r2SCAN gives ScCs$_2$I$_5$ [#123] (uniaxial strain ∥ [001]: -0.75%) (remark: doubtful) a CBM effective mass of 2.56 m0.
vdW-DF-cx gives ilmenite-type lithium niobate (uniaxial strain ∥ [1$\bar{1}$00]: +2.25%) (remark: doubtful) a CBM effective mass of 2.19 m0.
HSE06+D3 predicts that As2Se3 [C2/m] (at 1.5 GPa) has a CBM effective mass of 0.16 m0. As measured, As2Se3 (phase not stated) at ambient pressure has an electron mass of 0.36 m_e.
PBEsol gives Mg$_7$PbS$_6$Se$_2$ [#156] a CBM effective mass of 1.24 m0.
r2SCAN gives BaGeV$_2$O$_8$ [#164] (remark: doubtful) a CBM effective mass of 2.27 m0.
PBEsol predicts that NiCaF$_6$ [#148] (remark: doubtful) has a CBM effective mass of 4.52 m0.
PBEsol gives Ga$_2$Mg$_3$P$_4$ [#15] (6 GPa) a CBM effective mass of 0.32 m0.
PBEsol predicts that Ga$_6$InP$_3$As$_4$ [#160] has a CBM effective mass of 0.05 m0.
GLLB-SC gives ordered PbCd$_3$S$_{3.5}$Se$_{0.5}$ [#156] a CBM effective mass of 0.34 m0.
HSE06+D3(BJ) gives C$_{14}$H$_{14}$N$_4$O$_4$ [#2] (+3% (001) biaxial strain) (remark: doubtful) a CBM effective mass of 2.58 m0.
PBEsol gives ordered Rb$_{0.5}$Na$_{0.5}$BiTi$_2$O$_6$ [#38] (at the lattice parameters of KNaBi$_2$Ti$_4$O$_{12}$) (remark: doubtful: it relaxed to a cell whose proportions differ from the given one's by over 8%) a CBM effective mass of 0.87 m0.
HSE12s predicts that LiLa2AgO2S2 [P-4m2] has a CBM effective mass of 0.38 m0.
N12 gives C$_2$H$_4$N$_2$NiSe$_4$ [#14] a CBM effective mass of 2.70 m0.
r2SCAN+rVV10 predicts that Pb$_3$Sb$_2$O$_8$ [#12] (ε$_{biax}$ = +3% in the (001) plane, all other strains zero) has a CBM effective mass of 0.41 m0.
HSE06+D3(BJ) gives CH$_3$GeNO [#62] a CBM effective mass of 1.13 m0.
rVV10 gives C2H7N3O2 [P-1] (-2.4% biaxial strain in the (010) plane) a CBM effective mass of 3.43 m0.
WC predicts that Bi$_2$Sr$_5$OS [#123] has a CBM effective mass of 0.15 m0.
r2SCAN predicts that Sc$_2$Ba$_2$O$_5$ [#123] (3 GPa) has a CBM effective mass of 0.72 m0.
HSE06+D3(BJ) gives C4H6N4O3S2 [P-1] a CBM effective mass of 2.72 m0.
r2SCAN predicts that ScInB2O6 [R-3] has a CBM effective mass of 0.68 m0.
vdW-DF-C09 gives C18H14N2S4 [P21/c] (-0.5% biaxial strain in the (100) plane) (remark: doubtful) a CBM effective mass of 3.11 m0.
HSE06 gives SiO$_2$ (silica) [#1] a CBM effective mass of 0.58 m0. When SiO2 (amorphous) is measured, the electron mass is 0.5 m_e (film, tunnelling effective mass, thermally grown thin oxide, Fowler-Nordheim tunnelling).
rVV10 gives C10H6I2N2O4 [P-1] (remark: doubtful) a CBM effective mass of 4.07 m0.
rVV10 gives C$_6$H$_8$Cl$_2$N$_2$Pd [#13] (+1% (010) biaxial strain) a CBM effective mass of 1.66 m0.